Task: estimate the HSE result for MgTa₂S₄ (No. 44) (at 16 GPa).
Answer: longest distance from Mg to its first shell of neighbours 2.472 Å and change in volume -11.31 %

Q: What does HSE give for Mg₂AlSbN₄ (No. 31) (-1.5% uniaxial strain along [001])?
A: The longest distance from Mg to its first shell of neighbours is 2.097 Å and the mean transverse strain is 0.357 %.

Task: estimate the GGA-PBEsol result for MgLa₂Co₂ (No. 65) (-1.2% uniaxial strain along [001]).
Answer: longest distance from Mg to its first shell of neighbours 3.075 Å and mean transverse strain 0.382 %

Task: estimate the HSE result for wurtz-stannite MgCu₂SiS₄ (+0.5% biaxial strain in the (001) plane).
Answer: longest distance from Mg to its first shell of neighbours 2.483 Å

Q: What does r²SCAN give for Ti5Mg2 (C2/m) (+0.75% uniaxial strain along [010])?
A: The longest distance from Mg to its first shell of neighbours is 3.031 Å and the mean transverse strain is -0.305 %.

Q: What does HSE give for alpha-Mg₂V₂O₇ (-3% uniaxial strain along [010])?
A: The longest distance from Mg to its first shell of neighbours is 2.196 Å and the mean transverse strain is 0.931 %.

Task: estimate the r²SCAN result for MgCuAgZn6 (Cm) (+1.5% biaxial strain in the (010) plane).
Answer: longest distance from Mg to its first shell of neighbours 2.894 Å and strain normal to the (010) plane -1.903 %

Task: estimate the r²SCAN result for CsMg2Cu2As3 (Pmmm) (at 0.5 GPa).
Answer: longest distance from Mg to its first shell of neighbours 2.935 Å and change in volume -1.340 %